Computed values

EtSH adsorbed on GaN(0001), with H on three in four of the top Ga atoms, adsorbed without dissociation, 0.95/nm² | r²SCAN+rVV10 (remark: not checked against measurements; the slab has an unscreened polarization field) | adsorption energy (negative if bound): -1.44 eV
SiH3N(CH3)2 on the Si-terminated IrSi(011) surface (axes b < a < c) with a precoverage of 7.6 Cl per nm², A = 1.57 nm² | RPBE//rev-vdW-DF2 (remark: the same calculation in rev-vdW-DF2 missed its lab check on clean surfaces; it may split as it lands) | adsorption energy (negative if bound): 0.17 eV